## Y5BS4 [I4/m, tetragonal]
r²SCAN results
imaginary part of the dielectric constant due to interband transitions at 0.5 eV: 22
imaginary part of the dielectric constant due to interband transitions at 0.75 eV: 6.6
imaginary part of the dielectric constant due to interband transitions at 1 eV: 4.9
imaginary part of the dielectric constant due to interband transitions at 1.25 eV: 4.0
imaginary part of the dielectric constant due to interband transitions at 1.5 eV: 7.0
imaginary part of the dielectric constant due to interband transitions at 2 eV: 6.5

## PbNa6O5 [I4mm, tetragonal]
r²SCAN results
energy offset between the first and second valence bands: 0.09 eV

## C2H9AgN2O2 [P21/c, monoclinic]
r2SCAN+rVV10 results
average net Bader charge per Ag atom: 0.49 e
average net Bader charge per C atom: 0.82 e
average net Bader charge per O atom: -1.29 e
average net Bader charge per N atom: -1.19 e
average net Bader charge per H atom: 0.32 e

## Ba2CoB2O6 [C2/m, monoclinic]
r2SCAN+U shifted to the HSE06 gap results
static refractive index n(0): 1.82
ε∞: 3.31
index of refraction n for 589 nm light: 1.84
double refraction at long wavelengths: 0.090
birefringence at 589 nm: 0.096
Abbe no.: 54

## Pt9Hf2Ge [P4/mmm, tetragonal]
r²SCAN results
avg. Im ε_inter for λ from 800 to 2500 nm: 23

## La2SbP [R-3m]
r2SCAN+rVV10 results
absorption cross section per unit volume of a small sphere in water from 400 to 700 nm: 11 μm²/μm³
absorption cross section per unit volume of a small sphere in water from 700 to 1350 nm: 5.5 μm²/μm³

## Li4CrF7 [F-43m]
r2SCAN+U results
electron effective mass: 2.40 mₑ

## ZnF3 [Pm-3m, cubic]
r²SCAN results
ωp: 3.52 eV
root-mean-square Fermi velocity: 4.18 ×10⁵ m/s
electrical resistivity times electron MFP: 16.7 ×10⁻¹⁶ Ω m²

## Ga2AgBa6 [Immm, orthorhombic]
r²SCAN results
Ba 5d PDOS at EF (states/eV/Ba atom): 0.73
Ag 4d PDOS at EF (states/eV/Ag atom): 0.014
Ga 4s PDOS at EF (states/eV/Ga atom): 0.031
Ga 4p PDOS at EF (states/eV/Ga atom): 0.76

## Ru5VHf2B2 [P4/mbm, tetragonal]
r²SCAN results
Hf-site Vzz: -8.87 ×10²¹ V/m²
EFG asymmetry (Hf): 0.79
magnitude of CQ(Hf): 723 MHz
highest-frequency Hf NQR line: 145 MHz
V-site Vzz: -0.62 ×10²¹ V/m²
EFG asymmetry (V): 0.00

## Ni13Au3 [Amm2]
r²SCAN results
net spin magnetisation including spin-orbit coupling: 9.48 μB per formula unit

## TaCuK2S4 [Fddd, orthorhombic]
r2SCAN+rVV10 results
mean energy of the filled sulfur 3p states measured from the valence band edge: -2.47 eV

## Cu3VO6 [Cmc21]
r2SCAN shifted to the HSE06 gap results
static refractive index n(0): 2.40
ε∞: 5.76
index of refraction n for 589 nm light: 2.73
double refraction at long wavelengths: 0.480
birefringence at 589 nm: 0.653
E_onset (direct absorption, α = 1/μm): 2.46 eV

## Ga3MnSc2 [Fmmm, orthorhombic]
r²SCAN results
density ρ: 5.59 g/cm3

## SrP2O6 [C2/c, monoclinic]
r²SCAN results
energy above hull (E_hull): 22 meV atom⁻¹
cohesion energy: 5.56 eV/atom
density ρ: 3.16 g/cm3
experiment: SrP2O6 (amorphous): density = 3.2 g/cm³

## SnInNi3S2 [R-3m, rhombohedral]
r²SCAN results
stiffness coefficient c11: 124 GPa
stiffness coefficient c12: 60.4 GPa
stiffness coefficient c13: 54.7 GPa
stiffness coefficient c33: 136 GPa
stiffness coefficient c44: 43.4 GPa
stiffness coefficient c14: -7.7 GPa

## Pd7SrSb2P2 [C2/m, monoclinic], 121Sb Mössbauer parameters
r²SCAN results
Sb Mössbauer isomer shift with respect to InSb: -0.62 mm/s
signed quadrupole coupling constant (QCC) of Sb: 4.56 mm/s
Sb-site Vzz: -10.4 ×10²¹ V/m²
EFG asymmetry (Sb): 0.72

## Ag4Mg3Ca [P4/mmm, tetragonal]
r²SCAN results
reflectivity at 450 nm: 82 %
reflectivity at 550 nm: 85 %
reflectivity at 633 nm: 85 %
reflectivity at 650 nm: 85 %

## VAs3O9 [Cc, monoclinic]
r2SCAN+U results
stiffness coefficient c46: 3.3 GPa

## RbMgInO3 [Cmcm]
r²SCAN results
magnitude of CQ(Mg): 1.29 MHz
highest-frequency Mg NQR line: 0.370 MHz
In-site Vzz: -5.19 ×10²¹ V/m²
EFG asymmetry (In): 0.03
magnitude of CQ(In): 96.8 MHz
highest-frequency In NQR line: 16.1 MHz

## CaIr2Al9 [P6/mmm]
r²SCAN results
mean Bader atomic volume of calcium: 16.9 Å³
mean Bader atomic volume of iridium: 42.4 Å³
mean Bader atomic volume of aluminum: 13.7 Å³

## Ag7Ca3Ge4 [Imm2, orthorhombic]
r²SCAN results
distance between nearest germanium atoms: 2.58 Å
Ag–Ge nearest-neighbor distance: 2.61 Å
distance between nearest silver atoms: 2.75 Å
Ca–Ag nearest-neighbor distance: 3.11 Å
Ca–Ge nearest-neighbor distance: 3.14 Å

## C13H14N2O3S [P-1, triclinic]
r2SCAN+rVV10 results
number of electrons in occupied 2p states per N atom: 3.5
mean energy of the filled nitrogen 2p states measured from the valence band edge: -6.11 eV
number of electrons in occupied 3p states per S atom: 4.4
mean energy of the filled sulfur 3p states measured from the valence band edge: -1.52 eV

## Ir2ScY [P4/mmm, tetragonal]
r²SCAN results
ωp: 5.42 eV
root-mean-square Fermi velocity: 8.74 ×10⁵ m/s
electrical resistivity times electron MFP: 15.5 ×10⁻¹⁶ Ω m²
lowest plasma frequency ωp: 4.69 eV
plasma frequency along the direction where it is highest: 6.63 eV
resistivity–mean free path product along the best axis: 9.80 ×10⁻¹⁶ Ω m²

## Zr2CoSn2 [C2/m]
r²SCAN results
average net Bader charge per Zr atom: 1.36 e
average net Bader charge per Co atom: -0.96 e
average net Bader charge per Sn atom: -0.88 e

## AgMnLa2N [P4/mmm, tetragonal]
r²SCAN results
magnitude of CQ(Mn): 123 MHz
highest-frequency Mn NQR line: 36.8 MHz
Ag-site Vzz: 1.97 ×10²¹ V/m²
EFG asymmetry (Ag): 0.00
N-site Vzz: -0.23 ×10²¹ V/m²
EFG asymmetry (N): 0.00

## GaAu5Sb [P4/mmm, tetragonal]
r²SCAN results
g(EF): 0.31 per eV per atom

## PdYSr2O6 [P21/c, monoclinic]
r²SCAN results
cell volume per atom: 13.7 Å3/atom

## SnSr2SbS5 [Cmc21, orthorhombic]
r2SCAN+rVV10 results
mean Bader atomic volume of strontium: 19.3 Å³
mean Bader atomic volume of tin: 18.9 Å³
mean Bader atomic volume of antimony: 21.9 Å³
mean Bader atomic volume of sulfur: 29.4 Å³

## ordered CaSe0.5S0.5 [P4/mmm, tetragonal]
r2SCAN shifted to the HSE06 gap results
static refractive index n(0): 2.18
ε∞: 4.77
index of refraction n for 589 nm light: 2.28
double refraction at long wavelengths: 0.002
birefringence at 589 nm: 0.003
Abbe no.: 17

## Pa2CeO7 [R-3m, rhombohedral]
r2SCAN shifted to the HSE06 gap results
no(589 nm): 2.39
real part of the refractive index for E ∥ c at 589 nm: 2.49

## Al2AgIr2CrTi2 [P-4m2, tetragonal]
r²SCAN results
imaginary part of the dielectric constant due to interband transitions at 0.5 eV: 36
imaginary part of the dielectric constant due to interband transitions at 0.75 eV: 27
imaginary part of the dielectric constant due to interband transitions at 1 eV: 22
imaginary part of the dielectric constant due to interband transitions at 1.25 eV: 20
imaginary part of the dielectric constant due to interband transitions at 1.5 eV: 20
imaginary part of the dielectric constant due to interband transitions at 2 eV: 23